DFT results

Q: What does r²SCAN+rVV10 give for C8H8CuN10O4 [P2_1/c]?
A: The N 2p electron count per atom (filled states) is 3.2, the N 2p-band center vs. VBM (occupied states) is -4.85 eV, the H 1s electron count per atom (filled states) is 0.6 and the H 1s-band center vs. VBM (occupied states) is -6.82 eV.

Task: estimate the r2SCAN result for Sr6Al7O16 [I-43d].
Answer: Al 3p electron count per atom (filled states) 0.7, barycentre of the filled part of the Al 3p band referenced to the Fermi energy -7.27 eV, O 2p electron count per atom (filled states) 5.3 and barycentre of the filled part of the O 2p band referenced to the Fermi energy -6.32 eV

Task: estimate the r²SCAN+U result for RbNi4(PO4)3 [Pnnm].
Answer: Rb 4p electron count per atom (filled states) 6.0, Rb 4p-band center vs. VBM (occupied states) -8.77 eV, Ni 3d electron count per atom (filled states) 8.2, Ni 3d-band center vs. VBM (occupied states) -2.87 eV, P 3p electron count per atom (filled states) 1.1 and P 3p-band center vs. VBM (occupied states) -5.74 eV

Q: What does r2SCAN give for Pd8SiSb2 [C2/m]?
A: The Pd 4d electron count per atom (filled states) is 9.4, the barycentre of the filled part of the Pd 4d band referenced to the Fermi energy is -3.14 eV, the Si 3p electron count per atom (filled states) is 2.7, the barycentre of the filled part of the Si 3p band referenced to the Fermi energy is -4.37 eV, the Sb 5s electron count per atom (filled states) is 1.5 and the barycentre of the filled part of the Sb 5s band referenced to the Fermi energy is -10.42 eV.

Task: estimate the r²SCAN+U result for BiCoO(PO4) [P21/c].
Answer: P 3p electron count per atom (filled states) 1.0, P 3p-band center vs. VBM (occupied states) -5.78 eV, O 2p electron count per atom (filled states) 5.1 and O 2p-band center vs. VBM (occupied states) -3.40 eV

Task: estimate the r2SCAN result for Fe2RuGa [F-43m].
Answer: Fe 3d electron count per atom (filled states) 6.7, barycentre of the filled part of the Fe 3d band referenced to the Fermi energy -2.69 eV, Ru 4d electron count per atom (filled states) 7.5, barycentre of the filled part of the Ru 4d band referenced to the Fermi energy -2.52 eV, Ga 4s electron count per atom (filled states) 1.2 and barycentre of the filled part of the Ga 4s band referenced to the Fermi energy -7.57 eV

Q: What does r2SCAN give for GdAlCO [R-3m]?
A: The C 2p electron count per atom (filled states) is 3.6, the C 2p-band center vs. VBM (occupied states) is -2.16 eV, the O 2p electron count per atom (filled states) is 4.9 and the O 2p-band center vs. VBM (occupied states) is -5.48 eV.

Task: estimate the r2SCAN result for K2Cr2TiS6 [C2/m].
Answer: K 3p electron count per atom (filled states) 6.0, K 3p-band center vs. VBM (occupied states) -13.93 eV, Cr 3d electron count per atom (filled states) 4.7, Cr 3d-band center vs. VBM (occupied states) -2.01 eV, Ti 3d electron count per atom (filled states) 2.5 and S 3p electron count per atom (filled states) 4.8

Task: estimate the r2SCAN result for ZrNiSiP [P4/nmm].
Answer: P 3p electron count per atom (filled states) 3.8 and barycentre of the filled part of the P 3p band referenced to the Fermi energy -4.65 eV

Q: What does r2SCAN give for LuScNi4 [F-43m]?
A: The Lu 5d electron count per atom (filled states) is 2.5, the barycentre of the filled part of the Lu 5d band referenced to the Fermi energy is -2.79 eV, the Lu 4f electron count per atom (filled states) is 14, the barycentre of the filled part of the Lu 4f band referenced to the Fermi energy is -4.57 eV, the Sc 3d electron count per atom (filled states) is 1.9 and the barycentre of the filled part of the Sc 3d band referenced to the Fermi energy is -2.36 eV.

Task: estimate the r²SCAN+U result for RbPu2F8 [C2/m].
Answer: F 2p electron count per atom (filled states) 5.5 and barycentre of the filled part of the F 2p band referenced to the Fermi energy -5.18 eV

Q: What does r²SCAN+rVV10 give for TlCaPO4 [P2_1/m]?
A: The O 2p electron count per atom (filled states) is 5.1 and the O 2p-band center vs. VBM (occupied states) is -2.19 eV.

Task: estimate the r2SCAN result for Au4Ge2Bi3 [P-1].
Answer: Bi 6s electron count per atom (filled states) 1.9, barycentre of the filled part of the Bi 6s band referenced to the Fermi energy -10.98 eV, Bi 6p electron count per atom (filled states) 3.1 and barycentre of the filled part of the Bi 6p band referenced to the Fermi energy -3.22 eV

Q: What does r2SCAN give for YPtIn5 [P4/mmm]?
A: The In 5p electron count per atom (filled states) is 2.0 and the barycentre of the filled part of the In 5p band referenced to the Fermi energy is -3.64 eV.

Q: What does r²SCAN+rVV10 give for Ba2BSe4 [P2_1/m]?
A: The Ba 5p electron count per atom (filled states) is 6.0, the barycentre of the filled part of the Ba 5p band referenced to the Fermi energy is -12.50 eV, the B 2p electron count per atom (filled states) is 2.3, the Se 4p electron count per atom (filled states) is 4.8 and the barycentre of the filled part of the Se 4p band referenced to the Fermi energy is -2.09 eV.

Task: estimate the r2SCAN result for Y2RhAl [P21/m].
Answer: Y 4d electron count per atom (filled states) 1.9, barycentre of the filled part of the Y 4d band referenced to the Fermi energy -1.84 eV, Rh 4d electron count per atom (filled states) 8.4, barycentre of the filled part of the Rh 4d band referenced to the Fermi energy -2.66 eV, Al 3p electron count per atom (filled states) 2.3 and barycentre of the filled part of the Al 3p band referenced to the Fermi energy -2.04 eV